DFT results

The reaction La-O + H2O → La-OH + H-O of one molecule with one La-O bond in amorphous-phase LaAlO3 (at one typical 2.5 Å bond of the attacked LaO8 unit, leaving-group O attached to 1 Al and 3 La, its other bonds at 92°, 98° and 104° to this one) was studied in PBE0-D3(BJ) on r2SCAN+rVV10 geometries (remark: barely checked against measurements; a learned potential made the glass; other bonds change too; probably about 0.2 eV too low, to judge by coupled cluster on molecules; the search is unsure in glasses with a metal; includes the molecule's move from another atom, where it may react more easily; the attacked bond doesn't fully break; a higher saddle may lie on the way), where its activation barrier (from the molecule's lowest state beside the bond) equals 0.97 eV. interstitial O at the (211) twin boundary in C11b WSi2 (one solute atom per 0.85 nm²) was studied in DFT (r2SCAN) (remark: not checked against measurements), where its segregation energy from an interstitial site in bulk WSi2 (negative if bound) (most stable site) equals -2.28 eV. An O atom (bonded to 1 In, 1 Ga and 2 Zn; 3.52 Å from the defect) at an O vacancy (charge 0; the missing O was bonded to 2 In and 2 Zn; nearest metals Zn at 1.6 Å, Zn at 1.7 Å, In at 1.9 Å, In at 2.6 Å and Ga at 3.4 Å) in amorphous oxide with a metal composition of In:Ga:Zn = 2:1:2 was studied in DFT (r2SCAN) (remark: such values missed their lab check; a learned potential made the glass), where its quadrupole coupling C_Q of ¹⁷O equals 1.79 MHz and its field-gradient asymmetry η equals 0.28. The etch step (*Si)GeCl3 + Cl(g) → *Si• + GeCl4(g) (Cl• breaking the last Ge-Si back bond, from the Ge side; once the site has reacted with 2 Cl2; Ge in place of the reacting Si atom) on Si(100)-(2×1), with one Cl on each dimer atom (1.18 nm² cell) was studied in r2SCAN+rVV10 (remark: includes the strain of a crowded layer), where its zero-point correction to the activation barrier (from the adsorbed state) equals -0.01 eV. Within ωB97M(2)//PBE0-D3(BJ), gaseous WI3 is found to have an energy of the broken-symmetry doublet relative to the quartet of 59.2 kJ/mol. free-standing 2H-MoS2 monolayer with an adsorbed Zr atom was studied in hybrid DFT (HSE06) (remark: the same atoms are lower as another defect; the spin is unsure; such sites, shapes and spins missed their lab check), where its net spin moment (charge 0) equals 0.0 μB. gaseous IrS3 (name: iridium trisulfide) was studied in ωB97X-D3(BJ), where its shortest Ir-S distance (center to ligand) equals 2.056 Å, its longest Ir-S distance (center to ligand) equals 2.075 Å, its smallest S-Ir-S angle equals 115 degrees and its largest S-Ir-S angle equals 123 degrees. the electron-induced dipolar dissociation of gaseous ReOCl2 into O⁻ and ReCl2⁺ was studied in CCSD(T)//ωB97X-D3(BJ) (remark: not checked against measurements; some of this molecule's thresholds have a large triples correction), where its thermochemical threshold energy at 0 K equals 14.05 eV.